Computed values

Crystal & Method & Remark & Adatom migration barrier for hopping in the most favorable direction [eV] & Hopping diffusion barrier along the second easiest direction [eV] \\
\hline
single nickel adatom on a bare AlN(10$\bar{1}$0) surface & rev-vdW-DF2 & the same calculation in r2SCAN+rVV10 missed its lab check on barriers; functionals disagree on its spin & 0.378 & 1.516 \\